Task: estimate the rev-vdW-DF2 result for the band of the antisymmetric C-H stretch of CH3 bonded to C (the highest in wavenumber of 3 such; 2 modes per cell) at the reacting site after the step ZnEt2 → ZnEt* + Et* on adsorbate-free Rh(111) (in-plane cell area of 1.0 nm²) (remark: such values missed their lab check in r2SCAN+rVV10; the product may have lower forms).
Answer: intensity-weighted harmonic frequency ΣI_iω_i/ΣI_i 2964 1/cm

Task: estimate the transition-state theory on r2SCAN+rVV10 result for the ligand transfer F* + In(CH3)3 → CH3* + InF(CH3)2, which hands CH3 to a top Al atom (originally bonded to 3 O and 3 F) on fluorinated α-Al2O3(0001), θ(F) = 15.3 nm⁻² (surface area of 1.37 nm² per cell) (remark: this method missed its lab check on barriers; the products lie above the transition state).
Answer: log10(k/s⁻¹) from the adsorbed state at 150 °C -3.6, log10(k/s⁻¹) from the adsorbed state at 250 °C -0.6 and log10(k/s⁻¹) from the adsorbed state at 350 °C 1.5

Task: estimate the result of a mean-field microkinetic model on rev-vdW-DF2 (worse than guessing on published processes) for Ni growth on Ni(111) by thermal ALD, half-cycle A: NiCl2, half-cycle B: O2 (doses: 10 Pa for 2 s then 100 Pa for 10 s, with 5 s purges) (remark: this model missed its lab check; the growth of metal is probably false, as such processes give oxides; growth may be false or begin too cold, as the functionals may put it too far downhill; may miss an oxide, with no Hubbard U; saturation is unsure, as dense layers rebuild the surface; no growth of Ni, with solid NiO favoured).
Answer: net Ni GPC at 300 °C 0.018 atoms/nm²

Q: What does HSE06 on r2SCAN geometries give for a Ga atom (neighbours O at 1.81, 1.86, 1.86 and 1.88 Å; nearest metal Ga at 3.00 Å; 4.4 Å from the defect) at an O vacancy (charge +1; the missing O was bonded to 2 Ga and 1 Zn; nearest metals Ga at 1.7 Å, Ga at 2.5 Å, Zn at 2.6 Å, Ga at 2.9 Å and Ga at 3.5 Å) in amorphous In-Ga-Zn-O (In:Ga:Zn = 1:4:1) (remark: not checked against measurements; a learned potential made the glass; it may ionize in a larger cell; this method's Ga and In couplings were 30 to 70% too small in two measured radicals; the isotropic part lacks core polarization; this form is never the stable one in HSE06)?
A: The isotropic average Tr(A)/3 of the ⁶⁹Ga hyperfine tensor is 182 MHz, the principal hyperfine parameter Aii(⁶⁹Ga), smallest by absolute value is 177 MHz, the gallium-69 principal hyperfine parameter A of intermediate magnitude is 177 MHz and the ⁶⁹Ga hyperfine coupling Azz (largest-magnitude principal value) is 192 MHz.

Task: estimate the r2SCAN molecular dynamics result for one impact of a neutral 25 eV Ar atom on GaN(0001), with three Cl for every four top Ga atoms (incident along the normal, aimed at a point 0.1 Å from the highest atom, which is Cl, on a line that passes 0.13 Å from Cl 2.1 Å above the top and 0.40 Å from Ga at the top, slab at 0 K, depths below the host's highest atom, negative above it) (remark: one trajectory, not a mean).
Answer: distance between the projectile and the closest atom at time 1.2 fs 3.67 angstrom, distance between the projectile and the closest atom at time 7.1 fs 3.02 angstrom, distance between the projectile and the closest atom at time 13 fs 2.38 angstrom, distance between the projectile and the closest atom at time 19.4 fs 1.80 angstrom, distance between the projectile and the closest atom at time 24.2 fs 1.60 angstrom and distance between the projectile and the closest atom at time 38.4 fs 2.22 angstrom

Task: estimate the rev-vdW-DF2 result for the band of the bend of OH bonded to Hf (mixed with the bend of OH bonded to Hf and Si; one mode per cell) at the reacting site after the step Hf-O-H* + Hf(NMe2)4 → Hf-O-Hf(NMe2)3* + HNMe2 (earlier: HfCl4 binds at O-H and loses Cl as HCl, then H2O replaces the grafted group's Cl with OH, releasing HCl (three times)) on α-cristobalite SiO2(101) with 4.9 single silanols per nm² (1.6 nm² cell) (remark: not checked against measurements; the product may have lower forms; less sure, as it couples to atoms that were held).
Answer: IR intensity per cell with the field normal to the surface 13 km/mol

Task: estimate the transition-state theory on r2SCAN+rVV10 with PBEsol's prefactor result for a single Au adatom at an A step (with a square microfacet) of Pt(111) (remark: this method missed its lab check on barriers; the slab's magnetism may be an artefact; the prefactor is assumed, and may be tenfold off).
Answer: interlayer mass-transport rate per path, exchange mechanism, downward, at 25 °C 16 s⁻¹, interlayer mass-transport rate per path, exchange mechanism, downward, at 100 °C 2500 s⁻¹, interlayer mass-transport rate per path, exchange mechanism, downward, at 250 °C 800000 s⁻¹ and interlayer mass-transport rate per path, exchange mechanism, downward, at 400 °C 2e+07 s⁻¹

Task: estimate the r2SCAN+rVV10 result for the band of the C-H stretch of CH3 bonded to C (the higher in wavenumber of 2 such; one mode per cell) at the reacting site after the step ZnEt2 → ZnEt* + Et* on adsorbate-free Mo(110) (in-plane cell area of 1.1 nm²) (remark: such values missed their lab check in r2SCAN+rVV10; the product may have lower forms).
Answer: ω_harm 3044 1/cm, fundamental frequency in the Morse oscillator model 2913 1/cm and harmonic band position after H → D exchange 2209 1/cm

Task: estimate the r2SCAN meta-GGA result for the V_O + 2F defect close to the β-Ga2O3(-201)/amorphous SiO2 interface (interface 1, 1.0 Å deep in β-Ga2O3) (remark: one site in one model; shallow levels aren't counted).
Answer: stable charge across the gap of β-Ga2O3 0.00 e

Task: estimate the r2SCAN meta-GGA result for orthorhombic YPtGe2 (Immm, #71) (r2SCAN-optimized geometry with lattice parameters a < b < c).
Answer: mean Fermi velocity vF 6.19 ×10⁵ m/s

Task: estimate the PBEsol ΔSCF on r2SCAN+rVV10 geometries result for an F atom (bonded to 3 Zn of the surface) of the adsorbed product of the step WF5* → WF4* + F* (earlier: WF6 dissociates at its bond to F) on ZnO(10-10) (wurtzite, clean surface) (at a coverage of 0.75/nm²) (remark: not checked against measurements; the product may have lower forms).
Answer: EB(F 1s) − EB(F 1s, F bonded to W in WF6 gas) -3.21 eV

Task: estimate the LC-ωPBE-D3(BJ)/SMD//B3LYP-D4 result for Si–Ge bond oxidation in Si(OH)3-Ge(SiH3)3 (SiGe model cluster) by aqueous HO2⁻ (3 additional explicit waters, etchant concentration 1 mol L⁻¹, via a stepwise oxidation mechanism, not the lowest route located) (remark: this method missed its lab check; ωB97M-V's barriers for Ge and SiGe are far above those from measured etch rates).
Answer: ΔG‡ at 25 °C (maximum rise in G from the reactants or any prior minimum) 51.8 kJ mol⁻¹

Q: What does HSE06 hybrid DFT give for Zr on La's site next to a vacancy of O in hexagonal La2O3 (P-3m1) (in its lowest form at each charge) (remark: the supercell may bias an open shell's anisotropy; not checked against measurements)?
A: The ΔEf (q = +2, EF = E_VBM) at a hydrostatic volume change ΔV/V0 = -1.5% is -86 meV, the ΔEf (q = +2, EF = E_VBM) at a hydrostatic volume change ΔV/V0 = +1.5% is 65 meV, the ΔE_form (-2% biaxial strain, (001) plane, q = +2, EF at VBM) is -368 meV, the change in defect formation energy at -1% strain under uniaxial stress along [100] for charge state +2, most favorable orientation, Fermi level at the VBM is 25 meV and the change in defect formation energy at +1% strain under uniaxial stress along [100] for charge state +2, most favorable orientation, Fermi level at the VBM is 53 meV.

Q: What does ωB97M-V//ωB97X-D3(BJ) give for the pre-reaction complex of the gas-phase ligand exchange Al(C2H5)(CH3)2 + Zn(C2H5)2 → Al(C2H5)2(CH3) + Zn(C2H5)(CH3) (singlet state) (remark: not checked against measurements)?
A: The enthalpy minus the summed enthalpies of the isolated reactants, all at 298 K is -42.4 kJ mol⁻¹.

Task: estimate the binary-encounter-Bethe (BEB) theory on G0W0 levels//ωB97X-D3(BJ) result for gaseous GaMeF (name: fluoro(methyl)gallium) (remark: not checked against measurements).
Answer: total electron-impact ionization cross section at 70 eV 7.41 Å², total electron-impact ionization cross section at 100 eV 7.46 Å², total electron-impact ionization cross section at 200 eV 6.38 Å², total electron-impact ionization cross section at 500 eV 4.11 Å² and total electron-impact ionization cross section at 1000 eV 2.63 Å²

Q: What does ωB97M-V/SMD//B3LYP-D4 give for the aqueous reaction H3PO4 + Ge(OH)(OGeOH) → P(O)(OH)2(OGeOH) + Ge(OH)2 (undissociated molecules at 1 mol/L in pure water, no explicit solvent) (remark: checked against only a few measurements)?
A: The ΔG_rxn at 25 °C is -16.8 kJ mol⁻¹ and the Eel(products) − Eel(reactants) is -21.6 kJ mol⁻¹.